DFT results

Q: What does HSE06 give for BeCu2GeTe3Se [P1]?
A: The heat of formation is -0.3 eV/atom.

Task: estimate the LDA result for TiW2Ta [Imm2].
Answer: heat of formation -0.1 eV/atom

Q: What does r2SCAN+D3(BJ) give for H5NF2 [Imm2]?
A: The heat of formation is -1.2 eV/atom.
Experimentally, H5NF2 (solid, Pmna) has a formation enthalpy of -191.9 kcal/mol, or -1.04 eV/atom (single crystal, 298 K).

Q: What does HSE06+D3(BJ) give for NbMoS3Se [P3m1]?
A: The heat of formation is -1.1 eV/atom.